{"compound": "GeBi3SbSe7", "space_group": "P3m1", "method": "r²SCAN+rVV10", "density [g/cm³]": 6.930, "mean distance to the nearest neighbour [Å]": 2.846, "lattice constant a [Å]": 4.089, "lattice constant c [Å]": 22.73, "mean distance from the Se site to its first shell of neighbours [Å]": 2.922}
{"compound": "O3-sodium chromite", "space_group": "R-3m", "method": "PBEsol", "remark": "not the ground state", "volume [Å³/atom]": 10}